Calculated properties

Calculations on LiZn$_2$ [P6/mmm] with PBEsol yield a compression modulus of 58 GPa.

With PBE, we obtain for HfGeSi2O8 [I-4m2] (+2% biaxial strain in the (110) plane) a calculated E$_g$ of 1.4 eV.

With PBEsol+D3(BJ), we obtain for ordered Ga$_{0.5}$Al$_{0.5}$P$_{0.75}$As$_{0.25}$ [Amm2] a calculated smallest valence-to-conduction band gap at the same k-point of 1.375 eV.

Calculations on alpha-LiAlO$_2$ (under biaxial strain of -0.5% in the (11$\bar{2}$0) plane) with LDA (remark: without LO-TO splitting) yield a highest Γ-point phonon frequency of 730 1/cm.

Calculations on Hf2V [P-6m2] with r2SCAN yield a calculated E$_g$ of 0.0 eV.

Calculations on PtCu [Pmmn] with PBEsol yield an average volume per atom of 13 Å^3/atom.

With PBEsol, we obtain for Fe$_4$Co$_3$Ni [Im$\bar{3}$m] a compression modulus of 221 GPa.

With PBE, we obtain for Hf$_2$ZrTi$_3$H$_6$ [Pm] a calculated E$_g$ of 0.0 eV.

Calculations on ScTlS$_2$ [P6$_3$/mmc] (under biaxial strain of -1.2% in the (10$\bar{1}$0) plane) with PBE (remark: doubtful) yield a m$_e$* of 0.45 m0.

Calculations on CaMnO$_3$ [Pnma] (collinear AFM, moments changing sign from one (010) plane to the next) with mBJ yield a net magnetization of 0.0 μB/atom.

With PET-OMat-S (machine-learned potential), we obtain for ordered CGe$_{2.5}$Si$_{2.5}$ [P3m1] a minimum optical phonon frequency ω$_{min}$ at the Γ point (imaginary modes negative) of 45.02 1/cm.

Calculations on Ba$_3$SrTa$_2$O$_9$ [P$\bar{3}$m1] ((11$\bar{2}$0) plane strained biaxially by +2%, remaining dimensions unchanged) with AM05 yield an E(ε) − E(0) of 8.164 meV/atom and a mean biaxial stress (tension positive) of 3.884 GPa.

With r2SCAN, we obtain for Sr4VNbO8 [Cmmm] a maximum spin magnetic moment on a single atom of 1.690 μ_B.

Calculations on LiOsO$_3$ [R$\bar{3}$c] (under biaxial strain of +1.5% in the (0001) plane) with PBEsol yield an average volume per atom of 10 Å^3/atom.

Calculations on MgBr$_2$ [R$\bar{3}$m] with PET-MAD-S 1.6+D3(BJ) (machine-learned potential) yield a compression modulus of 20 GPa.

Calculations on ordered Hf$_{0.5}$Ti$_{0.5}$VO$_4$ [C222] (fixed HfTiZr$_2$O$_8$ cell) with PBEsol (remark: doubtful) yield a D(E) averaged from about 0.4 eV below to about 0.4 eV above E$_F$ of 0.459 states/eV per atom and a spin polarization around the Fermi energy of 97.09 %.